Relaxed structures from a DFT study of randomly placed V atoms on Ir sites in Ir (Fm-3m); 2.9 per 100 lattice sites

They can include metastable forms, forms that only their symmetry keeps from distorting, and reference structures, such as a clean host or a free molecule. Many lattices were held, and may come from another functional. Learned potentials proposed many of the starting structures, and made any amorphous part.

A periodic cell (202 Ir and 6 V atoms), relaxed in PBEsol with the lattice free:
208
Lattice="3.8336 -9.5768 9.5785 3.8289 -7.6633 -11.494 13.4027 5.7435 0.0032" pbc="T T T"
Ir 5.816 -7.686 -9.613
Ir 7.651 -5.778 -9.592
Ir 11.493 -5.748 -9.581
Ir 13.416 -3.855 -9.582
Ir 17.22 -3.853 -9.572
Ir 9.576 -3.841 -9.581
Ir 15.323 -1.931 -9.575
Ir 5.751 -9.577 -7.687
Ir 9.556 -9.576 -7.689
Ir 3.824 -7.665 -7.653
Ir 7.661 -7.69 -7.688
Ir 11.496 -7.662 -7.664
Ir 5.762 -5.757 -7.68
Ir 9.573 -5.754 -7.671
Ir 17.218 -5.754 -7.689
Ir 13.423 -5.749 -7.688
Ir 15.325 -3.87 -7.697
Ir 7.658 -3.825 -7.65
Ir 11.494 -3.834 -7.667
Ir 13.409 -1.924 -7.655
Ir 15.315 -0.007 -7.65
Ir 9.571 -11.496 -5.754
Ir 7.659 -9.577 -5.76
Ir 5.74 -7.666 -5.754
Ir 9.575 -7.667 -5.757
Ir 13.404 -7.66 -5.754
Ir 17.232 -7.661 -5.756
Ir 15.321 -5.746 -5.751
Ir 13.411 -3.83 -5.754
Ir 7.667 -1.927 -5.765
Ir 5.757 -11.496 -5.745
Ir 11.502 -9.578 -5.742
Ir 3.817 -5.755 -5.74
Ir 7.654 -5.739 -5.738
Ir 11.479 -5.748 -5.74
Ir 5.735 -3.833 -5.739
Ir 9.577 -3.835 -5.749
Ir 17.222 -3.83 -5.737
Ir 11.492 -1.915 -5.742
Ir 15.321 -1.88 -5.709
Ir 13.422 -0.001 -5.718
Ir 15.322 1.89 -5.714
Ir 9.578 -13.415 -3.831
Ir 7.658 -11.492 -3.84
Ir 11.481 -11.488 -3.829
Ir 15.321 -11.502 -3.83
Ir 5.755 -9.589 -3.838
Ir 9.577 -9.581 -3.838
Ir 13.403 -9.584 -3.831
Ir 17.233 -9.585 -3.828
Ir 7.661 -7.665 -3.839
Ir 11.492 -7.665 -3.829
Ir 15.314 -7.666 -3.838
Ir 19.148 -7.672 -3.828
Ir 3.815 -7.633 -3.826
Ir 17.234 -5.753 -3.834
Ir 5.739 -5.74 -3.83
Ir 9.579 -5.747 -3.832
Ir 13.406 -5.743 -3.837
Ir 3.816 -3.827 -3.81
Ir 7.651 -3.829 -3.826
Ir 11.481 -3.839 -3.83
Ir 15.323 -3.826 -3.834
Ir 5.736 -1.907 -3.803
Ir 9.569 -1.913 -3.826
Ir 13.428 -1.896 -3.832
Ir 7.658 0.017 -3.819
Ir 11.488 -0.002 -3.82
V 15.314 -0.012 -3.839
Ir 13.426 1.894 -3.818
Ir 9.592 -15.347 -1.915
Ir 7.651 -13.397 -1.913
Ir 11.492 -13.415 -1.918
Ir 15.331 -13.421 -1.935
Ir 5.743 -11.497 -1.914
Ir 9.572 -11.5 -1.917
Ir 13.404 -11.507 -1.917
Ir 17.238 -11.507 -1.914
Ir 7.662 -9.58 -1.915
Ir 11.488 -9.577 -1.909
Ir 15.316 -9.584 -1.916
Ir 19.152 -9.59 -1.907
Ir 5.746 -7.658 -1.918
Ir 9.577 -7.663 -1.915
Ir 13.404 -7.663 -1.914
Ir 17.233 -7.671 -1.912
Ir 7.668 -5.76 -1.919
Ir 3.808 -5.748 -1.945
Ir 11.493 -5.746 -1.914
Ir 15.32 -5.744 -1.917
Ir 1.936 -3.824 -1.923
Ir 5.721 -3.805 -1.909
Ir 9.57 -3.826 -1.912
Ir 13.412 -3.827 -1.918
Ir 17.238 -3.83 -1.915
V 3.829 -1.959 -1.934
Ir 7.657 -1.909 -1.916
Ir 11.502 -1.934 -1.923
Ir 15.314 -1.886 -1.933
Ir 5.71 -0.015 -1.894
Ir 9.547 0.017 -1.907
Ir 13.409 -0.008 -1.929
Ir 11.492 1.91 -1.91
Ir 13.401 3.826 -1.915
Ir 7.659 -15.326 0.004
Ir 9.574 -13.414 0.002
Ir 7.659 -11.493 0.006
Ir 11.49 -11.501 0.002
Ir 15.311 -11.477 0.013
Ir 5.747 -9.576 -0.002
Ir 9.575 -9.581 0.004
Ir 13.402 -9.581 0.004
Ir 17.237 -9.587 0.009
Ir 7.664 -7.667 0.001
Ir 11.491 -7.661 0.003
Ir 15.319 -7.665 0.001
Ir 19.149 -7.671 0.016
Ir 3.835 -7.649 -0.007
Ir 17.237 -5.753 0.001
Ir 5.756 -5.737 0.009
Ir 9.576 -5.74 0.001
Ir 13.41 -5.746 0.005
Ir 3.822 -3.788 -0.011
Ir 7.656 -3.832 0.002
Ir 11.491 -3.825 0.001
Ir 15.324 -3.841 0.008
Ir 2.002 -1.883 0.005
Ir 5.655 -1.887 -0.005
Ir 9.56 -1.905 0.003
Ir 13.406 -1.913 0
Ir 0.022 -0.013 0.002
Ir 7.639 0.015 -0.015
Ir 11.474 0.021 0.033
Ir 15.314 0.008 0
V 3.834 0.07 0
Ir 5.753 1.902 -0.005
Ir 9.567 1.913 0.001
Ir 13.38 1.905 0.019
Ir 11.502 3.804 0.02
Ir 7.663 -13.415 1.926
Ir 5.744 -11.48 1.915
Ir 9.57 -11.497 1.925
Ir 13.405 -11.497 1.92
Ir 7.665 -9.577 1.923
Ir 11.487 -9.574 1.923
Ir 15.307 -9.579 1.913
Ir 5.748 -7.66 1.917
Ir 9.579 -7.66 1.921
Ir 13.404 -7.661 1.924
Ir 17.236 -7.669 1.926
Ir 7.668 -5.756 1.914
Ir 3.827 -5.748 1.918
Ir 11.493 -5.747 1.922
Ir 15.326 -5.748 1.921
Ir 1.934 -3.802 1.898
Ir 5.722 -3.803 1.906
Ir 9.576 -3.826 1.918
Ir 13.408 -3.83 1.921
Ir 17.235 -3.829 1.918
V 3.825 -1.954 1.935
Ir 7.644 -1.93 1.927
Ir 11.488 -1.911 1.916
Ir 15.328 -1.924 1.913
Ir 5.697 -0.026 1.884
Ir 9.585 0.02 1.912
Ir 13.374 0.01 1.911
V 11.5 1.923 1.934
Ir 7.661 -11.494 3.843
Ir 5.749 -9.583 3.843
Ir 9.577 -9.577 3.848
Ir 13.408 -9.575 3.842
Ir 3.837 -7.657 3.832
Ir 7.653 -7.656 3.821
Ir 11.489 -7.662 3.844
Ir 15.332 -7.667 3.826
Ir 13.406 -5.75 3.843
Ir 17.23 -5.757 3.828
Ir 5.743 -5.74 3.832
Ir 9.58 -5.749 3.839
Ir 3.822 -3.805 3.8
Ir 7.658 -3.832 3.829
Ir 11.492 -3.821 3.825
Ir 15.32 -3.835 3.839
Ir 9.571 -1.913 3.831
Ir 13.403 -1.911 3.831
Ir 11.487 0.024 3.811
Ir 15.318 0.002 3.83
Ir 7.663 -5.737 5.738
Ir 17.236 -3.834 5.741
Ir 15.315 -1.915 5.745
Ir 5.763 -11.5 5.776
Ir 7.668 -9.603 5.777
Ir 5.76 -7.669 5.755
Ir 9.592 -7.67 5.779
Ir 13.389 -7.667 5.777
Ir 3.836 -5.763 5.758
Ir 11.492 -5.777 5.779
Ir 15.316 -5.741 5.762
Ir 9.577 -3.841 5.751
Ir 13.405 -3.842 5.752
Ir 11.491 -1.933 5.754
Ir 5.806 -9.61 7.694
Ir 3.832 -7.659 7.669
Ir 7.671 -7.695 7.692
V 11.494 -7.655 7.658
Ir 9.592 -5.777 7.667
Ir 13.385 -5.776 7.671
Ir 15.342 -3.812 7.66

A periodic cell (202 Ir and 6 V atoms), relaxed in PBEsol with the lattice free:
208
Lattice="3.8278 -7.6632 -11.4954 -11.4912 3.8298 -7.6651 7.6612 11.495 -3.8301" pbc="T T T"
Ir -1.925 3.84 -21.079
Ir 0.002 5.741 -21.076
Ir -5.759 -1.911 -19.165
Ir -3.826 -0.004 -19.16
Ir -1.918 1.918 -19.154
Ir -3.833 3.828 -19.156
Ir 0.006 3.825 -19.17
Ir -1.913 5.741 -19.162
Ir -0.002 7.665 -19.153
Ir 1.904 5.755 -19.135
Ir -0.003 1.913 -17.254
Ir -5.746 -3.837 -17.247
Ir -7.666 -1.92 -17.242
Ir -3.831 -1.923 -17.24
Ir -5.746 -0.003 -17.241
Ir -1.927 -0.009 -17.226
Ir -3.824 1.912 -17.242
Ir 3.828 1.913 -17.248
Ir -1.91 3.833 -17.244
Ir 1.913 3.828 -17.244
Ir 5.737 3.831 -17.247
Ir -3.834 5.745 -17.241
Ir 0.002 5.749 -17.241
Ir 3.83 5.752 -17.238
Ir -1.927 7.664 -17.248
Ir 1.916 7.668 -17.236
Ir 0.001 9.582 -17.235
Ir -3.831 -3.842 -15.336
Ir -0.005 -3.832 -15.329
Ir -5.745 -1.918 -15.323
Ir -1.923 -1.908 -15.308
Ir 1.912 -1.925 -15.335
Ir -7.672 -0.001 -15.339
Ir -3.833 -0.002 -15.323
Ir 0.01 -0.004 -15.344
Ir 3.825 -0.005 -15.33
Ir -5.742 1.913 -15.328
Ir -1.914 1.914 -15.32
Ir 1.91 1.919 -15.327
Ir 5.743 1.916 -15.326
Ir -3.831 3.844 -15.341
Ir 0 3.833 -15.322
Ir 3.828 3.834 -15.326
Ir 7.662 3.83 -15.327
Ir -1.906 5.744 -15.335
Ir 5.742 5.749 -15.323
Ir 1.912 5.772 -15.305
Ir -3.826 7.665 -15.32
Ir 0.012 7.658 -15.298
Ir 3.801 7.673 -15.297
Ir -1.904 9.577 -15.318
Ir 1.932 9.572 -15.332
Ir -0.016 -5.747 -13.403
Ir -1.912 -3.831 -13.424
Ir 1.916 -3.833 -13.42
Ir -3.837 -1.892 -13.379
Ir -0.005 -1.921 -13.409
Ir 3.831 -1.908 -13.405
Ir -9.569 0.002 -13.404
Ir -5.723 0.014 -13.398
Ir -1.942 -0.008 -13.386
Ir 1.907 -0.004 -13.412
Ir 5.744 -0.001 -13.41
Ir -7.645 1.906 -13.406
Ir -3.829 1.896 -13.385
Ir -0.006 1.919 -13.406
Ir 3.827 1.919 -13.412
Ir 7.656 1.914 -13.403
Ir -5.743 3.828 -13.407
Ir -1.928 3.816 -13.419
Ir 1.912 3.84 -13.409
Ir 5.758 3.82 -13.406
Ir 9.572 3.832 -13.407
Ir -3.82 5.749 -13.405
Ir 7.654 5.748 -13.409
Ir 0.017 5.775 -13.403
Ir 3.81 5.774 -13.416
Ir -5.749 7.659 -13.416
Ir -1.908 7.682 -13.384
V 1.914 7.657 -13.412
Ir 5.733 7.666 -13.412
Ir -3.809 9.573 -13.385
Ir 0.008 9.566 -13.401
Ir -1.912 11.48 -13.389
Ir 1.911 -5.748 -11.5
Ir 0.005 -3.841 -11.492
Ir 3.832 -3.834 -11.5
Ir -1.948 -1.894 -11.487
Ir 1.911 -1.918 -11.496
Ir 5.747 -1.918 -11.494
Ir -7.657 -0.003 -11.488
V -3.825 -0.002 -11.504
Ir -0.007 0 -11.492
Ir 3.826 -0.004 -11.498
Ir -9.579 1.934 -11.516
Ir -5.723 1.883 -11.484
Ir -1.931 1.894 -11.5
Ir 1.91 1.918 -11.492
Ir 5.736 1.916 -11.492
Ir -7.671 3.842 -11.497
Ir -3.834 3.831 -11.488
Ir 3.825 3.841 -11.498
Ir 7.661 3.83 -11.485
Ir 0.011 3.851 -11.488
Ir -5.751 5.745 -11.506
Ir 5.741 5.748 -11.495
Ir -1.914 5.762 -11.476
Ir 1.913 5.759 -11.513
Ir 9.569 5.753 -11.492
Ir -3.758 7.691 -11.468
Ir -0.031 7.681 -11.485
Ir 3.797 7.658 -11.508
Ir 7.648 7.672 -11.495
Ir -5.728 9.574 -11.49
V -1.917 9.617 -11.531
Ir 1.901 9.559 -11.522
Ir -3.808 11.475 -11.495
Ir 0.001 11.488 -11.488
Ir -1.909 13.404 -11.493
Ir 1.916 -3.831 -9.577
Ir -3.851 -1.91 -9.591
Ir -0.011 -1.925 -9.592
Ir 3.827 -1.913 -9.576
Ir -5.737 0.001 -9.577
Ir -1.937 0.008 -9.593
Ir 1.907 0 -9.576
Ir 5.739 -0.002 -9.577
Ir -7.64 1.909 -9.566
Ir -3.85 1.901 -9.591
Ir -0.015 1.915 -9.573
Ir 3.837 1.911 -9.59
Ir -9.573 3.827 -9.582
Ir -5.751 3.789 -9.556
Ir -1.919 3.835 -9.577
Ir 1.925 3.805 -9.559
Ir 5.741 3.833 -9.581
Ir -7.643 5.743 -9.57
Ir 3.823 5.749 -9.582
Ir -3.814 5.758 -9.579
Ir -0.016 5.783 -9.591
Ir 7.661 5.75 -9.573
Ir -5.729 7.661 -9.586
Ir 1.905 7.674 -9.586
Ir 5.754 7.671 -9.568
Ir -7.652 9.575 -9.583
Ir -3.768 9.557 -9.609
Ir -0.059 9.552 -9.609
Ir 3.806 9.572 -9.59
Ir -1.906 11.468 -9.607
Ir 1.921 11.527 -9.595
Ir 0.023 13.405 -9.598
V -1.923 7.628 -9.541
Ir -1.911 -1.919 -7.667
Ir 1.911 -1.909 -7.663
Ir -3.857 0.016 -7.672
Ir 3.827 -0.002 -7.659
V -5.737 1.921 -7.662
Ir 5.742 1.918 -7.66
Ir -7.641 3.802 -7.665
Ir -3.847 3.815 -7.66
Ir 3.828 3.833 -7.658
Ir -5.744 5.742 -7.672
Ir 1.905 5.743 -7.666
Ir 5.735 5.745 -7.671
Ir -1.904 5.775 -7.685
Ir -3.812 7.662 -7.693
Ir -0.023 7.658 -7.688
Ir 3.827 7.66 -7.667
Ir 7.66 7.667 -7.66
Ir -1.914 9.562 -7.69
Ir 1.913 9.563 -7.651
Ir 5.746 9.585 -7.664
Ir -0.006 11.489 -7.674
Ir 3.836 11.496 -7.67
Ir 0 0.024 -7.63
Ir -1.903 1.916 -7.645
Ir 1.89 1.915 -7.642
Ir -0.012 3.81 -7.644
Ir -1.905 0.019 -5.753
Ir 1.888 0.026 -5.751
Ir -3.849 1.913 -5.776
Ir -5.741 3.81 -5.773
Ir 1.89 3.812 -5.751
Ir -3.845 5.749 -5.759
Ir -1.918 7.659 -5.754
Ir 3.83 9.583 -5.754
Ir 5.75 11.498 -5.757
Ir 0.001 -1.909 -5.746
V -0.004 1.918 -5.75
Ir 3.825 1.917 -5.749
Ir -1.907 3.794 -5.733
Ir -0.003 5.738 -5.749
Ir 3.846 5.756 -5.743
Ir 1.925 7.658 -5.738
Ir 5.751 7.659 -5.745
Ir 7.667 9.565 -5.737
Ir -0.002 0.024 -3.854
Ir 1.901 1.913 -3.854
Ir 0.005 3.807 -3.855
Ir -5.744 1.909 -3.841
Ir -1.884 1.916 -3.844
Ir 3.834 3.832 -3.832
Ir 1.916 5.744 -3.836
Ir 3.833 7.663 -3.832
Ir 5.734 9.591 -3.834
Ir 0 1.917 -1.925
Ir 1.918 3.829 -1.919
Ir 0 -0.003 -0.006

A periodic cell (202 Ir and 6 V atoms), relaxed in PBEsol with the lattice free:
208
Lattice="-0.001 11.4866 -7.6585 -0.0003 -7.6586 -11.4887 -15.332 0.0008 -0.0008" pbc="T T T"
Ir -3.818 3.829 -19.124
Ir -0.023 3.83 -19.129
Ir -11.517 1.904 -17.237
Ir -7.651 1.928 -17.231
Ir -3.802 1.925 -17.232
Ir -0.036 1.948 -17.232
Ir -13.42 3.822 -17.239
Ir -9.56 3.85 -17.233
V -1.914 3.823 -17.234
Ir -5.769 3.851 -17.233
Ir -1.912 -1.911 -15.319
Ir -15.327 0.003 -15.324
Ir -11.5 -0.022 -15.337
Ir -7.672 0.001 -15.316
Ir -3.832 0.004 -15.318
Ir -13.419 1.923 -15.321
Ir -9.585 1.907 -15.333
Ir -5.747 1.925 -15.316
Ir -1.92 1.943 -15.338
Ir -11.495 3.833 -15.317
Ir -3.822 3.835 -15.34
Ir -0.026 3.834 -15.34
Ir -7.663 3.859 -15.332
Ir -13.437 5.733 -15.33
Ir -9.569 5.736 -15.336
Ir -5.749 5.742 -15.348
Ir -1.915 5.715 -15.34
Ir -13.417 -3.829 -13.405
Ir -9.582 -3.83 -13.402
Ir -5.75 -3.839 -13.394
Ir -1.916 -3.82 -13.415
Ir -11.496 -1.914 -13.398
Ir -7.657 -1.906 -13.396
Ir -3.84 -1.918 -13.395
Ir -0.006 -1.913 -13.389
Ir -13.416 0.006 -13.416
Ir -9.586 0.003 -13.404
Ir -5.747 0.006 -13.405
Ir -1.918 -0.005 -13.398
Ir -11.497 1.93 -13.398
Ir -7.671 1.904 -13.397
Ir -3.831 1.921 -13.412
Ir -0.001 1.913 -13.415
Ir -13.404 3.83 -13.393
Ir -5.768 3.836 -13.396
Ir -1.917 3.831 -13.404
Ir -9.581 3.855 -13.388
Ir -15.331 5.745 -13.407
Ir -11.487 5.751 -13.375
Ir -7.687 5.755 -13.385
Ir -3.831 5.751 -13.393
Ir -7.66 -7.633 -11.464
Ir -1.925 -5.762 -11.456
Ir -13.418 -5.742 -11.483
Ir -9.559 -5.748 -11.471
Ir -5.765 -5.748 -11.471
Ir -7.666 -3.852 -11.453
Ir -11.493 -3.832 -11.487
Ir -3.837 -3.839 -11.482
Ir -0.001 -3.839 -11.484
Ir -13.424 -1.913 -11.503
Ir -9.59 -1.922 -11.499
Ir -5.747 -1.922 -11.498
Ir -1.906 -1.911 -11.502
Ir -15.328 0.006 -11.489
Ir -11.495 0.005 -11.485
Ir -7.668 -0.003 -11.477
Ir -3.84 0.003 -11.486
Ir -13.425 1.902 -11.486
Ir -9.579 1.925 -11.495
Ir -5.743 1.91 -11.493
Ir -1.919 1.912 -11.489
Ir -15.327 3.826 -11.494
Ir -11.478 3.849 -11.491
Ir -3.838 3.828 -11.493
Ir -7.689 3.85 -11.496
Ir -13.405 5.746 -11.49
V -9.582 5.745 -11.491
Ir -5.76 5.74 -11.484
Ir -1.92 5.746 -11.494
Ir -11.477 7.638 -11.489
Ir -7.686 7.647 -11.497
Ir -15.326 7.656 -11.489
Ir -3.843 7.661 -11.491
Ir -3.826 -5.763 -9.569
Ir -0.021 -5.766 -9.575
Ir -11.497 -5.741 -9.568
V -7.663 -5.749 -9.575
Ir -13.395 -3.818 -9.572
Ir -9.564 -3.83 -9.556
Ir -5.777 -3.815 -9.556
Ir -1.928 -3.828 -9.575
Ir -11.484 -1.911 -9.551
Ir -3.85 -1.913 -9.56
Ir 0 -1.919 -9.574
Ir -13.408 -0.007 -9.57
Ir -5.758 -0.03 -9.55
Ir -1.926 -0.005 -9.571
Ir -15.33 1.91 -9.572
Ir -11.494 1.903 -9.585
Ir -7.672 1.911 -9.57
Ir -3.836 1.907 -9.575
Ir -13.409 3.832 -9.574
Ir -9.582 3.848 -9.602
Ir -5.758 3.827 -9.58
Ir -1.917 3.827 -9.574
Ir -11.478 5.738 -9.594
Ir -7.679 5.741 -9.605
Ir -3.837 5.74 -9.572
Ir -0.004 5.739 -9.59
Ir -9.584 7.631 -9.597
Ir -1.918 7.645 -9.58
Ir -13.411 7.653 -9.568
Ir -5.753 7.659 -9.575
Ir -11.494 9.579 -9.588
Ir -7.671 9.556 -9.589
Ir -3.837 9.578 -9.568
Ir -0.002 9.568 -9.568
Ir -7.662 -1.928 -9.53
Ir -9.574 -0.034 -9.547
Ir -11.465 -3.811 -7.657
Ir -7.669 -3.809 -7.656
Ir -3.861 -3.81 -7.664
Ir -0.005 -3.831 -7.662
Ir -13.408 -1.917 -7.653
V -9.568 -1.911 -7.663
V -5.767 -1.916 -7.65
Ir -1.924 -1.918 -7.657
Ir -15.331 -0.002 -7.658
Ir -11.474 -0.018 -7.658
Ir -7.665 -0.05 -7.661
Ir -3.863 -0.025 -7.659
Ir -13.419 1.929 -7.66
Ir -5.742 1.924 -7.666
Ir -1.907 1.921 -7.66
Ir -15.324 3.825 -7.657
Ir -7.676 3.824 -7.664
Ir -3.835 3.821 -7.66
Ir -5.745 5.743 -7.65
Ir -1.913 5.74 -7.657
Ir -11.498 7.636 -7.651
Ir -15.328 7.662 -7.657
Ir -7.675 7.658 -7.667
Ir -3.831 7.664 -7.659
Ir -13.42 9.565 -7.669
Ir -5.749 9.574 -7.659
Ir -11.502 11.486 -7.658
Ir -9.595 1.913 -7.649
Ir -11.494 3.845 -7.643
Ir -13.403 5.736 -7.629
Ir -9.606 5.747 -7.642
Ir -9.581 9.581 -7.647
Ir -1.919 9.592 -7.647
Ir -5.758 -3.813 -5.771
Ir -11.474 -1.921 -5.766
Ir -7.666 -1.913 -5.779
Ir -3.861 -1.913 -5.77
Ir -9.578 -0.019 -5.764
Ir -5.759 -0.021 -5.771
Ir -15.323 5.754 -5.75
V -11.505 5.752 -5.753
Ir -13.405 -3.83 -5.749
Ir -9.578 -3.824 -5.748
Ir -1.923 -3.815 -5.736
Ir 0.001 -1.915 -5.746
Ir -13.41 0.005 -5.746
Ir -1.922 0 -5.747
Ir -11.499 1.912 -5.739
Ir -7.655 1.897 -5.749
Ir -3.836 1.91 -5.742
Ir -0.011 1.904 -5.733
Ir -5.756 3.825 -5.743
Ir -1.912 3.828 -5.741
Ir -13.391 3.851 -5.743
Ir -9.601 3.85 -5.75
Ir -7.672 5.744 -5.749
Ir -3.836 5.748 -5.747
Ir -13.38 7.626 -5.746
Ir -9.606 7.643 -5.747
Ir -5.765 7.654 -5.743
Ir -1.913 7.662 -5.742
Ir -11.5 3.854 -3.854
Ir -9.606 5.745 -3.851
Ir -13.436 -1.907 -3.823
Ir -9.594 -1.913 -3.824
Ir -5.728 -1.903 -3.823
Ir -1.908 -1.917 -3.819
Ir -11.499 -0.002 -3.834
Ir -7.664 -0.008 -3.835
Ir -3.837 -0.002 -3.831
Ir 0.001 0 -3.824
Ir -13.411 1.92 -3.83
Ir -9.581 1.928 -3.821
Ir -5.752 1.922 -3.818
Ir -1.921 1.907 -3.822
Ir -15.324 3.838 -3.834
Ir -7.673 3.833 -3.828
Ir -3.833 3.833 -3.831
Ir -13.394 5.744 -3.844
Ir -5.752 5.743 -3.83
Ir -13.408 0.001 -1.923
Ir -9.578 0 -1.909
Ir -5.762 0.005 -1.918
Ir -1.917 -0.002 -1.909
Ir -11.509 1.908 -1.914
Ir -7.67 1.918 -1.913
Ir -3.819 1.911 -1.919
Ir -0.002 1.916 -1.913
